First-principles data

Compound; Symmetry; Case; Theory; Calculated max. energy gap near EF [eV]; Calculated electronic gap between occupied and empty levels [eV]; net spin magnetization integrated over the cell [Bohr magnetons]; Largest on-site spin moment [Bohr magnetons]
Al2GaInN4; Pm; V_In×, 32-atom cell; HSE06@PBE; 1.214; 0.498; 3; 0.233